At the DFT-r2SCAN level, AgCa₂Ga [Amm2, orthorhombic] shows a shear modulus G of 14.1 GPa, a tensile modulus of 37.7 GPa, a lateral contraction ratio ν of 0.33, a D_calc of 4.06 g/cc, a bulk modulus of 36.0 GPa and a universal anisotropy index A^U of 1.2.
According to DFT-r2SCAN, Mg₄Sn₂Sr [P4₂/mnm, tetragonal] has a shear modulus G of 24.4 GPa, a tensile modulus of 61.4 GPa, a lateral contraction ratio ν of 0.26, a D_calc of 3.81 g/cc, a bulk modulus of 42.1 GPa and a universal anisotropy index A^U of 0.34.
At the r²SCAN+rVV10 level, C₁₂H₁₂Na₂O₁₄Rb₂ [P1̄, triclinic] shows a shear modulus G of 13.0 GPa, a tensile modulus of 32.7 GPa, a lateral contraction ratio ν of 0.26, a D_calc of 2.21 g/cc, a bulk modulus of 18.2 GPa and a universal anisotropy index A^U of 6.1.
According to DFT-r2SCAN, LaTa2Ru2 [I4/mmm] has a shear modulus G of 34.5 GPa, a tensile modulus of 95.9 GPa, a lateral contraction ratio ν of 0.39, a D_calc of 11.2 g/cc, a bulk modulus of 141 GPa and a universal anisotropy index A^U of 0.81.
According to DFT-r2SCAN, FeAsP [Pmn21] has a shear modulus G of 145 GPa, a tensile modulus of 338 GPa, a lateral contraction ratio ν of 0.16, a D_calc of 6.50 g/cc, a bulk modulus of 165 GPa and a universal anisotropy index A^U of 0.42.
At the DFT-r2SCAN level, COSn₂Ti₄ [P3̄m1, trigonal] shows a shear modulus G of 74.5 GPa, a tensile modulus of 190 GPa, a lateral contraction ratio ν of 0.27, a D_calc of 6.42 g/cc, a bulk modulus of 140 GPa and a universal anisotropy index A^U of 0.23.
According to DFT-r2SCAN, Hf3RhPd2Ga3 [P-6] has a shear modulus G of 76.4 GPa, a tensile modulus of 198 GPa, a lateral contraction ratio ν of 0.30, a D_calc of 11.6 g/cc, a bulk modulus of 162 GPa and a universal anisotropy index A^U of 0.17.
According to r²SCAN+U, Cr₂GaInO₆ [R3, rhombohedral] has a shear modulus G of 103 GPa, a tensile modulus of 266 GPa, a lateral contraction ratio ν of 0.30, a D_calc of 6.14 g/cc, a bulk modulus of 215 GPa and a universal anisotropy index A^U of 0.07.
According to DFT-r2SCAN, Mg₃Pt [P6₃cm, hexagonal] has a shear modulus G of 28.1 GPa, a tensile modulus of 75.0 GPa, a lateral contraction ratio ν of 0.33, a D_calc of 5.92 g/cc, a bulk modulus of 75.7 GPa and a universal anisotropy index A^U of 0.19.
According to r²SCAN+rVV10, AsCaSbSrZn [Cmc2₁, orthorhombic] has a shear modulus G of 27.6 GPa, a tensile modulus of 69.1 GPa, a lateral contraction ratio ν of 0.25, a D_calc of 4.74 g/cc, a bulk modulus of 45.3 GPa and a universal anisotropy index A^U of 0.60.
According to DFT-r2SCAN, Ba2LaO3 [Immm] has a shear modulus G of 44.8 GPa, a tensile modulus of 115 GPa, a lateral contraction ratio ν of 0.28, a D_calc of 6.53 g/cc, a bulk modulus of 88.3 GPa and a universal anisotropy index A^U of 0.06.
At the DFT-r2SCAN level, CuLaS₃Sr [Pnma, orthorhombic] shows a shear modulus G of 37.5 GPa, a tensile modulus of 95.1 GPa, a lateral contraction ratio ν of 0.27, a D_calc of 4.77 g/cc, a bulk modulus of 68.2 GPa and a universal anisotropy index A^U of 0.16.
According to DFT-r2SCAN, AgO₈PdS₂ [C2/m, monoclinic] has a shear modulus G of 23.5 GPa, a tensile modulus of 61.4 GPa, a lateral contraction ratio ν of 0.31, a D_calc of 4.37 g/cc, a bulk modulus of 44.0 GPa and a universal anisotropy index A^U of 1.8.
According to DFT-r2SCAN, Nd₃Pt₂ [R3̄, rhombohedral] has a shear modulus G of 13.0 GPa, a tensile modulus of 36.7 GPa, a lateral contraction ratio ν of 0.42, a D_calc of 10.3 g/cc, a bulk modulus of 72.5 GPa and a universal anisotropy index A^U of 1.2.
At the DFT-r2SCAN level, CuPdZnZr [F4̄3m, cubic] shows a shear modulus G of 19.8 GPa, a tensile modulus of 56.8 GPa, a lateral contraction ratio ν of 0.43, a D_calc of 8.69 g/cc, a bulk modulus of 144 GPa and a universal anisotropy index A^U of 0.02.
At the DFT-r2SCAN level, Au₄Cu₅Ni [P4/mmm, tetragonal] shows a shear modulus G of 37.7 GPa, a tensile modulus of 105 GPa, a lateral contraction ratio ν of 0.39, a D_calc of 14 g/cc, a bulk modulus of 164 GPa and a universal anisotropy index A^U of 3.5.